Simulation summary

Calculations on LaNi3Au2 (P6/mmm) with GGA-PBEsol yield a modulus of rigidity (G) of 61 GPa and an E of 160 GPa. With r2SCAN+D4, we obtain for SeIBr (Pna2_1) a modulus of rigidity (G) of 4 GPa and an E of 12 GPa. With r2SCAN+rVV10, we obtain for T2-Al2MgC2 a modulus of rigidity (G) of 103 GPa and an E of 249 GPa. Calculations on SnAlFe6 (P-6m2) with r²SCAN yield a modulus of rigidity (G) of 47 GPa and an E of 127 GPa. With r²SCAN, we obtain for Fe16Ti3Zr4Sc (R3m) a modulus of rigidity (G) of 84 GPa and an E of 209 GPa. With r²SCAN, we obtain for BaSiF6 (F-43m) a modulus of rigidity (G) of 9 GPa and an E of 25 GPa. Calculations on FeYGeH (P4/nmm) with GGA-PBEsol yield a modulus of rigidity (G) of 69 GPa and an E of 170 GPa. With r²SCAN, we obtain for Al2CrTi3N2 (P6_3/mmc) a modulus of rigidity (G) of 126 GPa and an E of 296 GPa. Calculations on As4Te4 (P21/c) with r²SCAN yield a modulus of rigidity (G) of 6 GPa and an E of 15 GPa. Calculations on ReN2 (Fd-3m) with r²SCAN yield a modulus of rigidity (G) of 22 GPa and an E of 62 GPa. With r²SCAN, we obtain for TiHfB4 (P6/mmm) a modulus of rigidity (G) of 259 GPa and an E of 582 GPa. Calculations on simple cubic BiBaO3 with r²SCAN yield a modulus of rigidity (G) of 65 GPa and an E of 165 GPa.